DFT results

- monoclinic HgAl2Te4 [C2, no. 5]: PBE+D3(BJ) computed bandgap energy 1.18 eV
- tetragonal Mn2NiZn [P4/mmm, no. 123]: SevenNet-0 (machine-learned potential) elastic constant C44 51.84 GPa, νH 0.325
- delta-MoN [P63mc, no. 186], W replacing Mo (W_Mo) (site 2 of 2), 1 out of 16: PET-OMat-S (machine-learned potential) energy of substitution 0.42 eV
- hexagonal Hf5Zr [P-6m2, no. 187], (11-20) surface, 9.5 Å thick: vdW-DF-cx E_vac − EF 2.72 eV
- rhombohedral GaAl2N3 [R3, no. 146], neutral N vacancy (V_N) (site 1 of 4), supercell size: 48 atoms: DFT-PBE net spin magnetic moment per cell 0.999 Bohr magnetons, highest spin moment of any atom 0.033 Bohr magnetons
- trigonal MgCdS2 [P3m1, no. 156], neutral Mg vacancy (V_Mg), supercell size: 36 atoms: DFT-PBE mean outward relaxation of the nearest neighbours around the defect 0.085 Å, maximum displacement of a host atom from its unrelaxed position 0.148 Å
- hexagonal LiAg3 [P63/mmc, no. 194], biaxially strained by +3% in the (0001) plane: revPBE+D3(BJ) DOS near EF (about ±0.4 eV) 0.287 states/eV per atom
- monoclinic W2MoS5Te [Cm, no. 8], sheet, 2-layer: DFT-PBE hole effective mass (harmonic mean over directions) 1.210 mₑ
- tetragonal PdZnAl4 [I422, no. 97], Ga replacing Zn (Ga_Zn), 1 out of 4: DFT-PBE energy of substitution 0.10 eV
- trigonal Cd3Zn3Se2Te4 [P3m1, no. 156], neutral Te vacancy (V_Te) (site 3 of 4), 36 atoms per supercell, pure elements as reference: DFT-PBEsol ΔEf 3.07 eV
- rhombohedral InGa2AlO6 [R3, no. 146]: DFT (LDA) mixing energy relative to In3AlO6 and Ga3AlO6 in the R3 structure 16.22 meV per atom
- monoclinic Ta2W2Ge3Si5 [Pm, no. 6], Al replacing Si (Al_Si) (site 4 of 5), 20% Al substitution: rSCAN DOS near EF (about ±0.4 eV) 0.277 states/eV per atom
- monoclinic AgCuS2 [P21/c, no. 14], (010) surface, 4.8 Å thick: DFT-PBE DOS near EF (about ±0.2 eV) 0.706 states/eV per atom
- trigonal Sc2Ge2Te5 [P-3m1, no. 164], I replacing Te (I_Te) (next to 6 Ge), 1 out of 20: rev-vdW-DF2 computed widest DOS gap near the Fermi level EF 0.662 eV, computed E_LUMO − E_HOMO 0.000 eV
- orthorhombic GeSi3 [Cmcm, no. 63], (110) surface, 6.3-Å-thick slab passivated with hydrogen: GLLB-SC computed lowest direct bandgap 2.212 eV
- K3Ta2NbO9 [P4/mmm], neutral O vacancy (site 2 of 4), 30-atom cell: DFT-PBEsol mean outward relaxation of the nearest neighbours around the defect 0.164 Å, maximum displacement of a host atom from its unrelaxed position 0.167 Å
- rhombohedral Mg2CdZn3O6 [R3, no. 146], neutral Zn vacancy (V_Zn), supercell size: 24 atoms: HSE06+D3(BJ) computed widest DOS gap near the Fermi level EF 1.677 eV, computed E_LUMO − E_HOMO 0.000 eV, net spin magnetic moment per cell 2 Bohr magnetons, highest spin moment of any atom 0.592 Bohr magnetons
- HgInAlO4 [R3m]: MACE-MPA-0 (machine-learned potential) bulk elastic modulus 139 GPa
- ZnSiAs2 [R3m], Ga substituting for Zn, 14.3% Ga: DFT (LDA) DOS near EF (about ±0.4 eV) 0.172 states/eV per atom
- monoclinic Li2Sb2Se3S [Pm, no. 6]: DFT-PBE ρ_calc 4.515 g/cc, ⟨dNN⟩ 2.623 Å, cell length a 5.776 Å, lattice parameter b 5.667 Å, unit cell dimension c 5.921 Å, angle between the a and c axes of the conventional cell 92.74 degrees
- monoclinic InAl4P3As2 [Cm, no. 8], (010) surface, 8.0 Å thick: PBE+D4 VBM depth below vacuum 5.61 eV
- SnGe3Se2Te2 [Cm]: HSE06@PBE computed lowest direct bandgap 0.577 eV
- Al, (111) film, approximately 9 Å thick: DFT-r2SCAN E_vac − EF 4.09 eV
- monoclinic InBr3 [C2/m, no. 12], sheet, 2-layer: PBE+D3(BJ) EA 4.51 eV
- NiRuAl2 [P4/mmm]: DFT-PBE (remark: doubtful: the cell and its end members may not have kept one structure) mixing energy relative to RuAl and NiAl in the Pm-3m structure -71.44 meV per atom
- monoclinic ScYO3 [Cm, no. 8]: DFT-PBEsol atomic volume 13.3 Å^3/atom
- trigonal Ge2SiC [P3m1, no. 156], neutral Ge vacancy (V_Ge) (next to 1 C), 32 atoms per supercell, pure elements as reference: DFT-PBEsol (remark: doubtful) ΔEf -0.84 eV
- B2 NiAl [Pm-3m, no. 221], Pt replacing Ni (Pt_Ni), 1 out of 16: DFT-PBE DOS near EF (about ±0.4 eV) 0.432 states/eV per atom
- monoclinic In6AlGaN8 [Pm, no. 6]: GFN1-xTB (tight binding) atomic volume 16.0 Å^3/atom
- In5Sn [R32], neutral Sn-on-In antisite (next to 10 In and 2 Sn), under +2% of biaxial strain in the (0001) plane, 24-atom cell: optB88-vdW DOS near EF (about ±0.4 eV) 0.461 states/eV per atom
- orthorhombic InAl2N3 [Cmc21, no. 36]: SevenNet-0 (machine-learned potential) atomic volume 12.1 Å^3/atom
- orthorhombic Cs2PdPt2Se4 [Fmmm, no. 69]: DFT-PBEsol E_form -0.71 eV/atom